First-principles data

Within B3LYP-D4/C-PCM with no outer waters, the [Ce(C5HF6O2)(H2O)6]²⁺ complex in water (square antiprismatic, doublet, ligand bound by 2 carbonyl O; ligand, in any protonation state: hexafluoroacetylacetonate) is found to have a O-H bond length of the most positive H of 0.971 Å, a zero-point energy of 540.8 kJ/mol and a coordination number of Ce of 8.
Au(NO3)(OH)(H2O)2⁺ (aq) (square planar, singlet, ligand bound by 1 O; ligand, in any protonation state: nitrate) was studied in B3LYP-D4/C-PCM with no outer waters, where its O-H bond length of the most positive H equals 0.979 Å, its zero-point energy equals 212.8 kJ/mol and its coordination number of Au equals 4.
Within B3LYP-D4/C-PCM with no outer waters, [Mg(C6H5O7)(OH)(H2O)2]²⁻(aq) (octahedral, singlet, ligand bound by 1 alcohol OH and 2 carboxyl O, protonated at coordinated alcohol O; ligand, in any protonation state: citrate) is found to have a O-H bond length of the most positive H of 0.970 Å, a zero-point energy of 467.3 kJ/mol and a coordination number of Mg of 6.
Within B3LYP-D4/C-PCM with no outer waters, [TiF3(OH)(H2O)2]⁻(aq) (six-coordinate octahedral, total spin 1/2) is found to have a O-H bond length of the most positive H of 0.971 Å, a zero-point energy of 173.2 kJ/mol and a coordination number of Ti of 6.
Within B3LYP-D4/C-PCM with no outer waters, the [Bi(C2H7NO)(OH)(H2O)3]²⁺ complex in water (pentagonal pyramidal, singlet, ligand bound by 1 alcohol OH and 1 amine N, protonated at coordinated alcohol O; ligand, in any protonation state: ethanolamine) is found to have a O-H bond length of the most positive H of 0.973 Å, a zero-point energy of 487.5 kJ/mol and a coordination number of Bi of 6.
Within B3LYP-D4/C-PCM with no outer waters, aqueous [VO(C2H5O7P2)(OH)(H2O)2]²⁻ (distorted octahedral, doublet, ligand bound by 2 phosphoryl O, protonated at alcohol O and phosphoryl O; ligand, in any protonation state: 1-hydroxyethane-1,1-diphosphonate) is found to have a O-H bond length of the most positive H of 0.972 Å, a zero-point energy of 428.9 kJ/mol and a coordination number of V of 6.
Within B3LYP-D4/C-PCM with no outer waters, Fe(C7H4O3)(H2O)4⁺ (aq) (octahedral, sextet, ligand bound by 1 carboxyl O and 1 phenolic O; ligand, in any protonation state: salicylate) is found to have a O-H bond length of the most positive H of 0.972 Å, a zero-point energy of 513.0 kJ/mol and a coordination number of Fe of 6.
Within B3LYP-D4/C-PCM with no outer waters, [Sr(C10H12N2O8)(H2O)3]²⁻(aq) (tricapped trigonal prismatic, singlet, ligand bound by 2 amine N and 4 carboxyl O; ligand, in any protonation state: ethylenediaminetetraacetate) is found to have a O-H bond length of the most positive H of 0.969 Å, a zero-point energy of 803.6 kJ/mol and a coordination number of Sr of 9.
Within B3LYP-D4/C-PCM with no outer waters, [Fe(CH2N5)(OH)(H2O)4] in aqueous solution (octahedral, quintet, ligand bound by 1 ring N; ligand, in any protonation state: 5-aminotetrazolate) is found to have a O-H bond length of the most positive H of 0.970 Å, a zero-point energy of 425.3 kJ/mol and a coordination number of Fe of 6.
Within B3LYP-D4/C-PCM with no outer waters, aqueous [Hf(C6H10NO4)(OH)(H2O)2] (distorted capped trigonal prismatic, singlet, ligand bound by 2 alcohol O, 1 amine N and 1 carboxyl O; ligand, in any protonation state: bicinate) is found to have a O-H bond length of the most positive H of 0.971 Å, a zero-point energy of 605.8 kJ/mol and a coordination number of Hf of 7.
Within B3LYP-D4/C-PCM with no outer waters, Ce(C4H5NO4)(H2O)6⁺ (aq) (tricapped trigonal prismatic, doublet, ligand bound by 1 amine N and 2 carboxyl O; ligand, in any protonation state: iminodiacetate) (remark: a structure keeps a stray imaginary mode) is found to have a O-H bond length of the most positive H of 0.970 Å, a zero-point energy of 632.9 kJ/mol and a coordination number of Ce of 9.
Within B3LYP-D4/C-PCM with no outer waters, aqueous [Fe(C4H4O6)(OH)(H2O)3]⁻ (distorted trigonal bipyramidal, quintet, ligand bound by 1 carboxyl O, protonated at alcohol O ×2; ligand, in any protonation state: L-tartrate) is found to have a O-H bond length of the most positive H of 0.970 Å, a zero-point energy of 468.1 kJ/mol and a coordination number of Fe of 5.
[CeF4(OH)(H2O)2]⁻(aq) (PBPY-7, singlet) was studied in B3LYP-D4/C-PCM with no outer waters, where its O-H bond length of the most positive H equals 0.970 Å, its zero-point energy equals 167.7 kJ/mol and its coordination number of Ce equals 7.